Simulation summary

Compound; Symmetry; Case; Theory; Remark; Result
surface of dried amorphous SiO2, with exposed Si atoms under strain and 1.4 free OH per square nanometre; -; "C atom (bonded to 3 H and Si; one of 3 alike) of intact adsorbed SiMe3(NEt2), adsorption density 0.69 nm⁻²"; r2SCAN on r2SCAN+rVV10 geometries; "one small patch, and a learned potential made the glass; the surface is metastable, as it has a lower form"; "C Bader charge (ground state) -0.77 e; C Bader charge (core-hole state, incl. hole charge) -1.43 e; Bader electron gain ΔN of the adsorbate in response to core ionization (overestimates the transferred charge) 0.08; difference between the highest and lowest initial-state C 1s shifts of like atoms 0.30 eV"
adsorbate-free Mo(110); -; "C atom (bonded to H, 2 C and Ru; one of 4 alike) of intact adsorbed (benzene)(1,3-cyclohexadiene)ruthenium, adsorption density 0.89 nm⁻²"; r2SCAN on r2SCAN+rVV10 geometries; partly dissociated, with a bond stretched by over 18%; "C Bader charge (ground state) -0.08 e; C Bader charge (core-hole state, incl. hole charge) -1.12 e; Bader electron gain ΔN of the adsorbate in response to core ionization (overestimates the transferred charge) 0.84; difference between the highest and lowest initial-state C 1s shifts of like atoms 0.32 eV"
Si(100)-(2×1) with the dangling bond of every dimer atom saturated by one H; -; "C atom (in C11H21O2; bonded to 4 C; one of 2 alike) of reacted 2,2,6,6-tetramethyl-3,5-heptanedione (enol) (turned into C11H21O2 (with H from the slab, on Si)), adsorption density 0.42 nm⁻²"; r2SCAN on r2SCAN+rVV10 geometries; other products may be lower; "C Bader charge (ground state) 0.10 e; C Bader charge (core-hole state, incl. hole charge) -1.00 e; Bader electron gain ΔN of the adsorbate in response to core ionization (overestimates the transferred charge) 0.11"
Ru(0001), with a quarter layer of O in hcp hollows (2×2); -; C atom (bonded to 2 H and 2 C) of intact adsorbed (2,4-dimethylpentadienyl)(ethylcyclopentadienyl)ruthenium, coverage 0.99 per nm²; r2SCAN on r2SCAN+rVV10 geometries; the hole is probably overscreened in this small cell; "C Bader charge (core-hole state, incl. hole charge) -1.11 e; Bader electron gain ΔN of the adsorbate in response to core ionization (overestimates the transferred charge) 0.45"
monoclinic HfO2; P21/c; C on O's site next to S on O's site, charge -2, on the O site with 4 Hf at 2.14 to 2.25 Å and the O site with 3 Hf at 2.04 to 2.14 Å, atom: C with 4 Hf at 2.09 to 2.17 Å and 2 O at 2.61 to 2.69 Å, part of the defect; r²SCAN; -; net Bader charge on C in the ground state -1.82 e
(111) surface of TiN with a full oxygen overlayer where the next nitrogen layer would lie and hydrogen on every third oxygen atom; -; "C atom (bonded to 3 H and O; one of 4 alike) of intact adsorbed Hf(OMe)4, adsorption density 1.08 nm⁻²"; r2SCAN on r2SCAN+rVV10 geometries; an idealized termination; "C Bader charge (ground state) 0.52 e; difference between the highest and lowest initial-state C 1s shifts of like atoms 0.22 eV"